With DFT (r2SCAN), we obtain for Si on Mo's site in a stack of amorphous SiO2 between Mo(110) electrodes with 1.8 more O per nm² (in the electrode's outer plane at interface 1, at a site bonded to 6 Mo + 2 O, 8.9×10¹³ per cm²) (remark: one site in one model; includes another atom's leaving its site) a length of the Si atom's shortest bond, to Mo of 2.59 Å and a Bader charge of the Si atom of -0.53 e.